DFT results

Compound; System; Method; Remark; s-like net spin within the atom's PAW radius [electrons]; np↑ − np↓ within the atomic PAW sphere [electrons]; Local d spin magnetization in the PAW sphere [electrons]
low-density a-InGaZnO₄ (ρ = 4.75 g/cm³); "Zn atom (neighbours O at 1.84, 1.90 and 1.93 Å; H at 1.74 Å; nearest metal Ga at 2.91 Å; 1.74 Å from the defect) at interstitial H (charge 0; as H on metal; nearest metals Zn at 1.7 Å, In at 2.6 Å, In at 2.8 Å, In at 3.0 Å and Ga at 3.2 Å)"; r²SCAN; "a learned potential made the glass; the structure isn't a minimum in HSE06; this form is never the stable one in HSE06"; -0.012; 0.022; 0.076